DFT results

At the r²SCAN+rVV10 level, tetragonal CdZnSe2 (P-4m2, tetragonal) shows a Bader volume averaged over Cd sites of 21.6 Å3, a Bader volume averaged over Zn sites of 14.9 Å3 and a Bader volume averaged over Se sites of 32.3 Å3.
At the r2SCAN level, SrPdCuSb2 (P4/nmm) shows a ΔHf of -0.65 eV per atom.